crystal & space group & case & functional & result \\
\hline
AgAuSe & C2/m & (100) surface & DFT (r2SCAN) & surface energy 0.23 J/m² \\
Li3Ag4CuCd4In8S20 & I-4 & - & DFT (r2SCAN) & bulk modulus 52 GPa \\
As4 Ga3 Na3 O12 & F$\bar{4}$3c, #219 & - & DFT (r2SCAN) & bulk modulus 39 GPa \\
O24 P6 Ta1 Te1 Ti2 & R3, #146 & - & r²SCANh & volume 13.5 Å³ per atom \\